Simulation summary

CdZnSi2As4 [I-4]
functional: PBEsol
remark: doubtful
mean clamped-ion dielectric constant: 13.57
isotropically averaged refractive index n(λ → ∞): 3.684

AuGeP2 [I-42d], (110) surface, 7.8 Å film
functional: r2SCAN
γ_surf: 0.58 J m⁻²

Ti3VC2P2 [P3m1], (11-20) surface, 4.7 Å film
functional: r2SCAN
density of states N(E) averaged over approximately E_F ± 0.2 eV: 0.478 states/eV per atom

Mg2ZrRh [F-43m], substitutional Cd on the Mg site (next to 4 Mg and 4 Zr), 1 in 16
functional: vdW-DF2
density of states N(E) averaged over approximately E_F ± 0.4 eV: 0.828 states/eV per atom

Co4Pt2Cu [R-3m], (11-20) surface plane, 3.9 Å film
functional: PBEsol
WF: 4.95 eV

YScSe2 [P-3m1], neutral antisite Sc on the Y sublattice, 36-atom cell
functional: HSE03
density of states N(E) averaged over approximately E_F ± 0.4 eV: 0.515 states/eV per atom

SrPdZnGa [R3m], substitutional Ba on the Sr site, 1 in 8
functional: PBEsol
density of states N(E) averaged over approximately E_F ± 0.4 eV: 0.472 states/eV per atom

TaIrCu3Ni [R3m]
functional: MS-PBEl
mean atomic volume: 12.3 Å^3/atom

Zn7S3Se4 [Imm2]
functional: HSE06
calculated electronic band gap: 2.58 eV

ZrNb3C3 [R3m], (11-20) surface plane, 6.3 Å film
functional: MACE-MPA-0 (machine-learned potential)
γ_surf: 2.48 J m⁻²

La2Au4Al3Si [P-4m2], Zn substituting for Au (site 1 of 3), 1 in 16
functional: r2SCAN+D3(BJ)-ATM+SOC
remark: doubtful: it includes the strain energy of another functional's geometry
substitution energy: 0.64 eV

NbPd8, thin (100)-oriented layer, about 8 Å thick ({110} on the underlying cubic axes), with Ag for the outermost Pd
functional: PBEsol
density of states N(E) averaged over approximately E_F ± 0.2 eV: 0.485 states/eV per atom

Sc4Bi2O [I4/mmm], (100) surface, 4.3 Å film
functional: LDA
calculated electronic band gap: 0.00 eV

rutile-type ruthenium dioxide, substitutional Na on the Ru site, 1 in 8
functional: PBEsol
density of states N(E) averaged over approximately E_F ± 0.4 eV: 0.562 states/eV per atom

NiCu2Al2, thin (010)-oriented layer, about 7 Å thick ({001} on the underlying tetragonal axes), with Sn for the outermost Al
functional: HSE06
calculated electronic band gap: 0.00 eV

TaPd2 [Immm], substitutional Co on the Pd site, 1 in 18
functional: PBEsol
substitution energy: 0.91 eV

Mg3Ga2SnO8 [Cm], neutral O vacancy (site 2 of 8), 28-atom cell
functional: HSE06
calculated largest E_g near the Fermi energy: 2.065 eV
calculated E_LUMO − E_HOMO: 2.065 eV

In7GaTe2Se6 [P3m1], neutral In vacancy (site 6 of 7), 48-atom cell, from the pure elements
functional: HSE06+D3(BJ)
remark: doubtful: it includes the strain energy of another functional's geometry
E_form: 3.12 eV

Sr2HfS4 [Pbam], substitutional Te on the S site (next to 2 Hf), 1 in 16
functional: r2SCAN+D3(BJ)-ATM
calculated largest E_g near the Fermi energy: 1.661 eV
calculated E_LUMO − E_HOMO: 1.661 eV

IrCo2Cu2Al5 [C2/m]
functional: SevenNet-0 (machine-learned potential)
VRH shear modulus G: 37.56 GPa
VRH Young's modulus: 101.1 GPa
isotropic Poisson ratio (VRH): 0.346
longitudinal sound velocity v_l (polycrystalline): 4.805 km/s
transverse elastic wave velocity in the polycrystal: 2.332 km/s
Debye temperature from elastic wave velocities: 325.6 K

Mg4TeS3 [Cm]
functional: r2SCAN
average electron effective mass: 0.28 mₑ

MgPt6Pd [Fm-3m], neutral Pd vacancy, 32-atom cell
functional: PBEsol
density of states N(E) averaged over approximately E_F ± 0.4 eV: 0.982 states/eV per atom

CaYAgIn [F-43m], substitutional Ge on the In site, 1 in 8
functional: r2SCAN
density of states N(E) averaged over approximately E_F ± 0.4 eV: 0.456 states/eV per atom

Hf3Ta4C7 [R-3m]
functional: PBEsol
density of states N(E) averaged over approximately E_F ± 0.4 eV: 0.246 states/eV per atom
VRH shear modulus G: 215.9 GPa
VRH Young's modulus: 522.7 GPa
c11: 573.2 GPa
c12: 150.5 GPa
c13: 177.4 GPa

NbMoSeTe3 [P3m1], neutral F interstitial, 24-atom cell, from the pure elements
functional: rVV10
E_form: -2.52 eV

NiVO4 [C2/c]
functional: r2SCAN
minimum interatomic distance: 1.658 angstrom

Ti10Ga6N [P-31m], Al substituting for Ga, 16.7% Al
functional: r2SCAN
unit-cell parameter a: 7.586 angstrom
unit cell dimension c: 5.257 angstrom
average nearest-neighbor distance at the 12-coordinate dopant site: 2.844 angstrom
per-atom volume change ΔV/V_0: 0.556 %

ScTeI [P3m1], neutral Te vacancy, 27-atom cell, from the pure elements
functional: HSE06+D3(BJ)
remark: doubtful: it includes the strain energy of another functional's geometry
E_form: 4.29 eV

RaSr2S3 [P-3m1]
functional: HSE06
calculated largest E_g near the Fermi energy: 3.290 eV
calculated E_LUMO − E_HOMO: 3.290 eV

CaFeSbO5 [C2/c], substitutional Cd on the Fe site, 1 in 4
functional: r2SCAN
net spin magnetisation per cell: 6 Bohr magnetons
largest local spin magnetic moment μ_spin: 3.836 Bohr magnetons

InAlCl6, sheet
functional: HSE06
unit-cell parameter a: 6.268 angstrom
separation of the outermost nuclei along the surface normal: 2.741 angstrom

Mg2SeTe [R3m], neutral Te vacancy, 52-atom cell, from the pure elements
functional: r2SCAN
E_form: 3.57 eV